Simulation summary

Crystal & System & Method & Remark & Result \\
\hline
densified glassy SiO₂ & reaction Si-O + HF → Si-F + H-O of one molecule with one Si-O bond, single typical site, bond length 1.62 Å, target Si coordination: 4 O, leaving O coordination: 2 Si, bond angle at O: 139°, evaluated for the reaction product & r2SCAN+rVV10 & the glass is a bond-switching model; the attacked bond doesn't fully break & d(Si–O) between the attacked and leaving atoms 1.89 angstrom; Si–F distance (attacked atom to the molecule's F) 1.72 angstrom; interatomic distance between the reacting molecule's F and the migrating H 2.33 angstrom; leaving O–transferred H separation 1.00 angstrom \\
methylated silica glass (SiCOH) with three Si atoms for every two methyl groups (simulation cell Si₂₇C₁₈O₄₅H₅₄) & reaction Si-O + HCl → Si-Cl + H-O of one molecule with one Si-O bond, representative site, bond length 1.62 Å, first shell of attacked Si: 3 O + 1 C, first shell of leaving O: 2 Si at 150° to the bond, product-state value & r2SCAN+rVV10 & the glass is a bond-switching model & d(Si–O) between the attacked and leaving atoms 3.67 angstrom; Si–Cl distance (attacked atom to the molecule's Cl) 2.04 angstrom; interatomic distance between the reacting molecule's Cl and the migrating H 2.80 angstrom; leaving O–transferred H separation 0.97 angstrom \\